Compound; Space group; Case; Theory; Remark; Result
PbSi5C6; P3m1; neutral C vacancy (site 3 of 6), 36-atom cell; HSEsol; doubtful: the step to a band edge, which was taken from another method's bands, may not hold here; computed energy of the lowest unoccupied state relative to the highest occupied state 0.000 eV
chalcopyrite SnZnP2; -; neutral Zn-on-P antisite defect, 32 atoms/cell; r2SCAN meta-GGA; -; computed energy of the lowest unoccupied state relative to the highest occupied state 0.000 eV
C; -; substitutional As impurity in a sheet, site fraction 1/32; HSE06 hybrid DFT; -; "computed energy of the lowest unoccupied state relative to the highest occupied state 0.950 eV; maximum site-projected spin moment 0.118 μ_B"
AlInCdO4; #74; N on the O site (next to 1 Al, 1 Cd and 2 In), site fraction 1/16; HSE03; -; "computed energy of the lowest unoccupied state relative to the highest occupied state 0.000 eV; M_tot per cell 1 μ_B; maximum site-projected spin moment 0.511 μ_B"